DFT results

PBEsol run on LaF3 in P63/mmc finished: median optical excitation energy = 11.31 eV
PET-OMat-S (machine-learned potential) run on PuRu3C in Pm-3m finished: minimum optical phonon frequency ω_min at the Γ point (imaginary modes negative) = 100.3 cm^-1